Computed values

* nitrogen incorporated in place of oxygen in a low-density amorphous InGaZnO4 network (mass density 5.24 g/cm³), O site, first shell in the undefected cell: 2 Zn at 2.02, 2.04 Å + 2 In at 2.22, 2.23 Å: DFT-r2SCAN (remark: a learned potential made the glass; not checked against measurements, and a related check on crystals missed; a single hole may be bound too weakly; one site in one model; includes a lasting rearrangement of the glass) transition level below conduction band (+1/0) 0.74 eV, transition level above valence band (+1/0) 0.82 eV